- bare Cu(111), surface Cu atom (bonded to 9 Cu, and to Sb of the adsorbate; level with the adsorbate-free surface's top heavy atom; one of 3 alike) beside reacted SbBr3 (split into Sb (on Cu) and 3 × Br (on Cu)), coverage 1.14 per nm²: r²SCAN+rVV10 (remark: other products may be lower) shortest Cu-Cu bond distance 2.44 angstrom, longest Cu–Cu bond length 2.63 angstrom, Cu–Sb bond length to the adsorbate 2.49 angstrom